First-principles data

compound  space group  method  proportion of κL due to wave-like phonon tunnelling at room temperature (Boltzmann equation, r2SCAN) [%]  anisotropy factor κ_lat(max)/κ_lat(min) at room temperature from the BTE with the r2SCAN meta-GGA  minimum principal component of κph(300 K) from the BTE at the r²SCAN level [W m-1 K-1]  r2SCAN Boltzmann-equation mean phonon linewidth relative to frequency at room temperature [%]  r2SCAN direction-averaged lattice thermal conductivity κL at room temperature [W m-1 K-1]
TiBaTeO₆  P312  Boltzmann equation in r2SCAN  3.48  1.71  3.42  1.69  5.05